- trigonal MnNi3Ga2 (P-3m1, #164): MS-PBEl (remark: doubtful: it includes the strain energy of another functional's geometry) formation energy -0.4 eV per atom
- hexagonal Mg5HgO6 (P-6m2, #187): SevenNet-0 (machine-learned potential) formation energy -2.2 eV per atom
- monoclinic Sn2Se5 (C2/m, #12): HSE06 hybrid DFT formation energy -0.1 eV per atom
- Ba6S5 (C2/m): optB88-vdW (remark: doubtful: it includes the strain energy of another functional's geometry) formation energy -2.1 eV per atom
- CaRu2O6 (P-31m): HSE06 hybrid DFT formation energy -1.3 eV per atom
- tetragonal EuCo2P2 (I4/mmm, #139): r2SCAN meta-GGA (remark: doubtful: it relaxed to a cell whose proportions differ from the given one's by over 8%) formation energy -0.9 eV per atom
- RbNaAl2Si2 (P4mm): DFT-LDA (remark: doubtful: it includes the strain energy of another functional's geometry) formation energy -0.1 eV per atom
- monoclinic Si4Ge2SnC (Cm, #8): DFT (PBEsol) formation energy 0.4 eV per atom